Computed values

SevenNet-l3i5 (machine-learned potential) predicts that orthorhombic In4 O4 Se1 Te1 [Cmmm, No. 65] has a mean atomic volume of 16.7 Å³ per atom.
PBEsol0 gives wurtzite CuI [P6₃mc, No. 186] a calculated E_gap of 2.45 eV. Experiment gives CuI (γ, F-43m) a band gap of 3.1 eV (direct).
MACE-MPA-0 (machine-learned potential) predicts that monoclinic Se1 Te1 Zn2 [P2, No. 3] (-1.2% isotropic strain within the (100) plane) has a strain-induced change in total energy of 2.247 meV per atom and an average in-plane stress (tensile positive) of -1.264 GPa.
vdW-DF-cx gives delta-TiCu (+3.6% axial strain in the [100] direction) a Fermi-surface average of vF of 3.987 10⁵ m/s, a strain-induced change in total energy of -0.419 meV per atom and a longitudinal stress in uniaxial tension (+) or compression (−) of 0.515 GPa.
PBE+D3(BJ) gives W3MoSe4Te4 [Pmm2] (+3% biaxial strain in the (010) plane) a hole eff. mass (directional harmonic avg.) of 0.929 m_0 and an average in-plane stress (tensile positive) of 4.975 GPa.
GGA-PBEsol predicts that orthorhombic Co2 Mo1 W1 [Cmmm, No. 65] (same cell size and shape as TaMoCo₂) has a magnetic moment per atom of 0.00 μB per atom.
HSE06@PBE gives orthorhombic Ge1 Si5 [Imm2, No. 44] (pressure: 2 GPa) a calculated Eg (direct) of 1.583 eV.
GGA-PBEsol predicts that tetragonal Mo1 W2 [I4/mmm, No. 139] (same cell size and shape as NbW₂) has a density of states N(E) averaged over approximately EF ± 0.2 eV of 0.531 states/eV per atom, a Fermi-surface average of vF of 6.961 10⁵ m/s, a free-carrier plasma energy averaged over all directions of 7.459 eV, an intraband plasma energy for polarisation parallel to the basal plane of 7.481 eV, a free-carrier plasma energy in the c direction of 7.414 eV and a direction-averaged ρλ of 7.804 10⁻¹⁶ Ω m².